HSE06 run on Ge3≡Ge• dangling bond near the GeO₂/Ge(001) interface, 0.9 Å into the Ge from interface 1, total charge 0, reaction: among the atoms of Ge• + NH3, a step that breaks Ge-Ge and N-H and forms Ge-H and Ge-N (remark: one path at one site in one model; a more direct path may be much lower; an end point may not be fully relaxed; may include a change elsewhere in the stack; more than one step, with one saddle converged; not checked against measurements) finished: transition-state energy relative to the isolated neutral dangling bond and gas-phase NH₃ = 2.16 eV